According to r2SCAN+rVV10, a bilayer of H-MoSeTe (Te-Mo-Se from the bottom) on H-MoSeTe (Se-Mo-Te from the bottom) with its upper layer shifted 5/12 of the cell's long diagonal from AbA AbA stacking (sites lettered from the bottom, anions in capitals, AbA BcB is at 1/3) (remark: not checked against measurements) has a ΔE relative to AbA BcB stacking of 8.19 meV per unit cell, a d_int (distance between the layers' facing atomic planes) of 3.735 angstrom and a potential step ΔV (upper minus lower vacuum) of -19.0 mV.